Calculated properties

| formula | space group | system | functional | result | lab value |
|---|---|---|---|---|---|
| MnAl2Ga | P63/mmc | - | DFT-PBEsol | calculated density 5.127 g/cm³; mean NN distance 2.473 Å; cell length a 4.121 Å; lattice constant c 7.868 Å; mean separation ⟨d⟩ between gallium and its 3 closest neighbors 2.379 Å | - |
| SrPbBr | R-3m | - | DFT-PBEsol | calculated density 6.221 g/cm³; mean NN distance 3.055 Å; cell length a 4.800 Å; mean separation ⟨d⟩ between strontium and its 7 closest neighbors 3.264 Å | - |
| Ba<sub>4</sub>CuAuAs<sub>2</sub> | No. 123 | 1 + 1 superlattice | DFT-HSE06 | calculated density 6.301 g/cm³; mean NN distance 3.449 Å; cell length a 5.631 Å; lattice constant c 7.977 Å; mean separation ⟨d⟩ between gold and its 8 closest neighbors 3.452 Å; mean separation ⟨d⟩ between copper and its 8 closest neighbors 3.449 Å | - |
| TaNb<sub>2</sub>Ge<sub>2</sub> | No. 127 | - | DFT-r2SCAN | calculated density 10.24 g/cm³; mean NN distance 2.608 Å; cell length a 6.835 Å; lattice constant c 3.555 Å; mean separation ⟨d⟩ between germanium and its 9 closest neighbors 2.674 Å | - |
| YSn | No. 63 | - | DFT-r2SCAN | calculated density 6.259 g/cm³; mean NN distance 3.063 Å; cell length a 4.497 Å; unit cell dimension b 11.42 Å; lattice constant c 4.289 Å; mean separation ⟨d⟩ between tin and its 9 closest neighbors 3.178 Å | - |
| Zr<sub>8</sub>NiPtAl<sub>2</sub> | No. 89 | - | DFT-r2SCAN | calculated density 7.106 g/cm³; mean NN distance 2.756 Å; cell length a 6.736 Å; lattice constant c 5.344 Å; mean separation ⟨d⟩ between aluminum and its 10 closest neighbors 2.872 Å | - |
| MnPtS<sub>4</sub> | No. 12 | - | r2SCAN+rVV10 | calculated density 5.568 g/cm³; mean NN distance 2.359 Å; cell length a 12.42 Å; unit cell dimension b 3.463 Å; lattice constant c 5.958 Å; cell angle beta (conventional cell) 118.3 ° | - |
| MnAsTe<sub>2</sub> | No. 166 | 1 + 1 superlattice | DFT-PBEsol | calculated density 6.753 g/cm³; mean NN distance 2.842 Å; cell length a 4.046 Å; lattice constant c 20.03 Å; mean separation ⟨d⟩ between arsenic and its 6 closest neighbors 2.933 Å; mean separation ⟨d⟩ between manganese and its 6 closest neighbors 2.812 Å | - |
| LaI3 | P63/m | - | DFT-PBEsol | calculated density 5.681 g/cm³; mean NN distance 3.273 Å; cell length a 8.698 Å; lattice constant c 4.637 Å; mean separation ⟨d⟩ between lanthanum and its 9 closest neighbors 3.331 Å | LaI3 (Cmcm): density 5.63 g/cm³ |
| V<sub>2</sub>Cr<sub>2</sub>GaSnC<sub>2</sub> | No. 164 | 2 + 2 superlattice | DFT-PBEsol | calculated density 7.250 g/cm³; mean NN distance 2.169 Å; cell length a 2.964 Å; lattice constant c 25.18 Å; mean separation ⟨d⟩ between gallium and its 12 closest neighbors 2.805 Å; mean separation ⟨d⟩ between tin and its 12 closest neighbors 2.889 Å | - |
| Ti2CdAu | P4mm | 1 + 1 superlattice | DFT-r2SCAN | calculated density 9.558 g/cm³; mean NN distance 2.810 Å; cell length a 3.305 Å; lattice constant c 6.445 Å; mean separation ⟨d⟩ between gold and its 14 closest neighbors 3.019 Å; mean separation ⟨d⟩ between cadmium and its 14 closest neighbors 3.052 Å | - |
| Al<sub>3</sub>Ga<sub>3</sub>N<sub>3</sub>P<sub>2</sub>As | No. 1 | 2 + 2 superlattice | DFT-r2SCAN | calculated density 4.234 g/cm³; mean NN distance 2.043 Å; cell length a 6.125 Å; unit cell dimension b 7.032 Å; lattice constant c 8.543 Å; average Al nearest-neighbor distance 1.928 Å | - |
| ordered CoVSe<sub>1.5</sub>S<sub>1.5</sub> | No. 2 | 2 + 2 superlattice | DFT-r2SCAN | calculated density 5.590 g/cm³; mean NN distance 2.287 Å; cell length a 6.125 Å; unit cell dimension b 6.734 Å; lattice constant c 8.277 Å; mean separation ⟨d⟩ between sulfur and its 3 closest neighbors 2.279 Å | - |
| FeCoPt2 | Pmm2 | - | DFT-PBEsol | calculated density 15.93 g/cm³; mean NN distance 2.594 Å; cell length a 3.757 Å; unit cell dimension b 3.768 Å; lattice constant c 7.438 Å; mean separation ⟨d⟩ between platinum and its 12 closest neighbors 2.667 Å | - |
| Hf4AgHgN2 | P-6m2 | 1 + 1 superlattice | DFT-r2SCAN | calculated density 13.36 g/cm³; mean NN distance 2.428 Å; cell length a 3.244 Å; lattice constant c 14.33 Å; mean separation ⟨d⟩ between mercury and its 12 closest neighbors 3.137 Å; mean separation ⟨d⟩ between silver and its 12 closest neighbors 3.120 Å | - |